Computed values

According to HSE06 hybrid DFT, a-Ga-Zn-O (Ga:Zn = 2:1) containing an H_i defect (E$_F$ at CBM, ½H$_2$ as reference state, 168-atom structure no. 3) (remark: a learned potential made the glass; not checked against measurements; includes a lasting rearrangement of the glass) has an energy of formation at the most favourable site as a hydroxyl group with two neighbouring trapped electrons (charge -1) of -0.08 eV.
At the rev-vdW-DF2 level, an adlayer of dmbd on Al-terminated RuAl(100) (1.61 nm² cell, dmbd: 2,3-dimethylbutadiene) (remark: not checked against measurements; a forced packing, past saturation; lies above a mixture of thinner and denser layers in rev-vdW-DF2) shows a mean adsorption energy per adsorbate at 3.1 per nm² (negative values mean binding) of -1.24 eV.
According to ωB97X-D3(BJ), the gas-phase addition WO2Cl2 + SiH4 → WO(SiH3)(OH)Cl2 has a Hirshfeld atomic charge on tungsten in reactant 1 of 0.78 e, a length of the reacting H–Si bond in the second reactant of 1.48 angstrom and a Mayer bond order of the reacting H-Si bond in the second reactant of 0.96.
At the r²SCAN+rVV10 level, O$_3$ on the fully Si–H terminated 4H-SiC(0001) surface (undissociated, 1.02 molecules/nm²) (remark: at best metastable, as a reacted form is lower in r2SCAN+rVV10) shows a d$_{min}$(O_ads···H_surf), nonbonded of 2.44 angstrom and a maximum adsorption-induced O–O bond length change of 0.005 angstrom.
According to scalar-relativistic r²SCAN, an isolated pair of neutral Br and Xe atoms (lowest electronic state found) has an energy of the highest occupied orbital at an internuclear distance of 0.7 Å of -3.62 eV, an energy of the highest occupied orbital at an internuclear distance of 0.8 Å of -2.89 eV, an energy of the highest occupied orbital at an internuclear distance of 0.9 Å of -2.52 eV, an energy of the highest occupied orbital at an internuclear distance of 1 Å of -2.15 eV, an energy of the highest occupied orbital at an internuclear distance of 1.1 Å of -1.78 eV and an energy of the highest occupied orbital at an internuclear distance of 1.2 Å of -1.44 eV.
At the DFT (PBEsol) level, polar orthorhombic (Pca21) HfO2 with Mg on 3.12% of the cation sites and compensating vacancies on 1.56% of the O sites ((111) film at +1% biaxial strain, one quasi-random Hf31MgO63 cell, single domain, axis 1 the long one and 3 along the polarization as counted from fluorite) (remark: not checked against measurements) shows an elastic modulus C11 of 337 GPa, an elastic modulus C22 of 375 GPa, an elastic modulus C33 of 378 GPa, an elastic modulus C23 of 121 GPa, an elastic modulus C13 of 99 GPa and an elastic modulus C12 of 126 GPa.
At the DFT (PBEsol) level, magnesium replacing copper at the 60-degree (1/2)⟨110⟩ dislocation in copper (Cu) in Fm$\bar{3}$m (b = 1/2⟨110⟩, ξ ∥ ⟨110⟩, (111) glide plane, defect repeated periodically every 7.6 Å along the line) shows a d$_{NN}$(Mg) at the dislocation core of 2.52 angstrom, a q_Löwdin(Mg) at the dislocation core of 0.93 e, a distance of the lowest-energy site from the dislocation core centre of 3.5 angstrom and an excess Voronoi volume of the lowest-energy site, evaluated in the undecorated dislocation core of 5.9 %.
According to LAK, KNb$_4$O$_5$F in P4/mmm (r2SCAN-optimized geometry) has a product of bulk resistivity and electron mean free path for current along a, with constant mean free path of 27.4 ×10⁻¹⁶ Ω m², a ρ₀λ product along c (constant mean free path approximation) of 232 ×10⁻¹⁶ Ω m² and a product of bulk resistivity and electron mean free path ρ$_{0λ}$ (constant λ, conductivity averaged over directions) of 38.7 ×10⁻¹⁶ Ω m².
According to rev-vdW-DF2 on r²SCAN+rVV10 geometries, single bismuth adatom on suspended monolayer InSe without defects (remark: not checked against measurements; assumes that the spin changes freely) has an activation energy for penetration of the sheet from the site where it lands of 1.31 eV.
At the r2SCAN meta-GGA level, a-In-Zn-O (In:Zn = 1:3) containing an O_i defect (defect charge state -1, O forming bonds of 2.07 Å with Zn and of 2.10 and 2.22 Å with In) (remark: a learned potential made the glass) shows a net Bader charge of that oxygen atom of -1.06 e.
At the rev-vdW-DF2 level, the H-transfer step from adsorbed CHCCHC to the Ir(211) surface, CHCCHC* → CCHCC* + H* (remark: not checked against measurements) shows a reaction energy with each species adsorbed separately of 0.13 eV.
At the HSE06-D3(BJ)//r²SCAN+rVV10 level, tricarbonyl(trimethylenemethane)ruthenium adsorbed on a full inhibitor layer of butylphosphonic acid (bound by BuPO3H2 + H* → PC4H10O3* + H2; 5.1 per nm²) on Si(100)-(2×1), with one H on each dimer atom (1.18 nm² cell) (remark: not checked against measurements) shows an adsorption energy for molecular (undissociated) adsorption, negative if favorable of -0.43 eV.